DFT results

the gas-phase reaction In(NH2) → In + NH2 | PBE0-D3(BJ) | initial-state In-N bond length for the ligand that is lost 2.075 angstrom | total Wiberg-Mayer bond index to the leaving ligand 1.01 | inverse compliance constant of the breaking bond 231 N/m | Bader charge of the leaving ligand in the reactant -0.62 e | electronic dissociation energy to unrelaxed fragments 315 kJ mol⁻¹
gas-phase reaction InCl2(NHtBu) → InCl2 + NHtBu | PBE0-D3(BJ) | initial-state In-N bond length for the ligand that is lost 2.002 angstrom | total Wiberg-Mayer bond index to the leaving ligand 0.95 | inverse compliance constant of the breaking bond 258 N/m | Bader charge of the leaving ligand in the reactant -0.43 e | electronic dissociation energy to unrelaxed fragments 270 kJ mol⁻¹
gas-phase reaction InH3(NH3) → InH3 + NH3 | PBE0-D3(BJ) | initial-state In-N bond length for the ligand that is lost 2.393 angstrom | total Wiberg-Mayer bond index to the leaving ligand 0.36 | inverse compliance constant of the breaking bond 64 N/m | Bader charge of the leaving ligand in the reactant 0.10 e | electronic dissociation energy to unrelaxed fragments 89 kJ mol⁻¹
gas-phase reaction InF3(NMe3) → InF3 + NMe3 | PBE0-D3(BJ) | initial-state In-N bond length for the ligand that is lost 2.253 angstrom | total Wiberg-Mayer bond index to the leaving ligand 0.38 | inverse compliance constant of the breaking bond 121 N/m | Bader charge of the leaving ligand in the reactant 0.18 e | electronic dissociation energy to unrelaxed fragments 186 kJ mol⁻¹
gas-phase reaction InMe3(NH3) → InMe3 + NH3 | PBE0-D3(BJ) | initial-state In-N bond length for the ligand that is lost 2.433 angstrom | total Wiberg-Mayer bond index to the leaving ligand 0.32 | inverse compliance constant of the breaking bond 53 N/m | Bader charge of the leaving ligand in the reactant 0.09 e | electronic dissociation energy to unrelaxed fragments 73 kJ mol⁻¹